Calculated properties

Task: estimate the PBE+D3(BJ) result for a neutral Sb vacancy (next to 3 Se and 3 Te) in Bi2Sb2SeTe5 (space group Cm) (30-atom cell).
Answer: average displacement of first-nearest-neighbor atoms away from the defect site 0.061 Å and greatest distance moved by any host atom 0.188 Å

Q: What does DFT (PBE) give for a neutral As-on-Ga antisite in CuPt-ordered GaAlAs2 (space group R3m) (28-atom cell)?
A: The average displacement of first-nearest-neighbor atoms away from the defect site is 0.124 Å and the greatest distance moved by any host atom is 0.163 Å.

Q: What does r2SCAN meta-GGA give for a neutral Hf vacancy (next to 5 N and 1 O) in Hf5N5O2 (space group C2/m) (36-atom cell)?
A: The average displacement of first-nearest-neighbor atoms away from the defect site is 0.164 Å and the greatest distance moved by any host atom is 0.323 Å.

Q: What does DFT (PBE) give for a neutral phosphorus-site vacancy (next to 2 Ga and 2 In) in orthorhombic ordered In₀.₂Ga₀.₈P (space group Imm2, no. 44) (30-atom supercell)?
A: The average displacement of first-nearest-neighbor atoms away from the defect site is -0.218 Å and the greatest distance moved by any host atom is 0.516 Å.

Q: What does r2SCAN meta-GGA give for a neutral barium-site vacancy in inverse perovskite BaLiF₃ (40-atom supercell)?
A: The average displacement of first-nearest-neighbor atoms away from the defect site is 0.122 Å and the greatest distance moved by any host atom is 0.122 Å.

Q: What does DFT (PBEsol) give for a neutral Ti-on-Hf antisite (site 2 of 2) in Hf2ZrTiO8 (space group P2) (36-atom cell)?
A: The average displacement of first-nearest-neighbor atoms away from the defect site is -0.077 Å and the greatest distance moved by any host atom is 0.111 Å.

Task: estimate the DFT (PBE) result for a neutral In vacancy (site 3 of 3) in In5AlP6 (space group P-4m2) (24-atom cell).
Answer: average displacement of first-nearest-neighbor atoms away from the defect site -0.108 Å and greatest distance moved by any host atom 0.111 Å

Q: What does rev-vdW-DF2 give for a neutral molybdenum-on-sulfur antisite (site 3 of 3) in trigonal ordered W₀.₅Mo₀.₅S₁.₅Te₀.₅ (space group P3m1, no. 156) (24-atom supercell)?
A: The average displacement of first-nearest-neighbor atoms away from the defect site is -0.065 Å and the greatest distance moved by any host atom is 0.068 Å.

Task: estimate the DFT (PBEsol) result for a neutral hafnium-site vacancy (site 1 of 2) in tetragonal ordered HfGe₀.₅Si₀.₅O₄ (space group I4̄m2, no. 119) (36-atom supercell) (remark: doubtful: the cell, or its vacuum, may be too small for this result).
Answer: average displacement of first-nearest-neighbor atoms away from the defect site 0.249 Å and greatest distance moved by any host atom 0.398 Å

Task: estimate the DFT (PBE) result for a neutral fluorine-site vacancy (site 2 of 4) in β-AlF₃ (24-atom supercell).
Answer: average displacement of first-nearest-neighbor atoms away from the defect site -0.029 Å and greatest distance moved by any host atom 0.106 Å

Q: What does DFT (PBE) give for a neutral sodium-site vacancy (site 2 of 2) in orthorhombic ZrNa₃F₈ (space group Cmcm, no. 63) (24-atom supercell)?
A: The average displacement of first-nearest-neighbor atoms away from the defect site is 0.494 Å and the greatest distance moved by any host atom is 1.893 Å.

Task: estimate the DFT (PBEsol) result for a neutral carbon-on-nitrogen antisite in hexagonal MoCrCN (space group P6̄m2, no. 187) (32-atom supercell).
Answer: average displacement of first-nearest-neighbor atoms away from the defect site 0.002 Å and greatest distance moved by any host atom 0.013 Å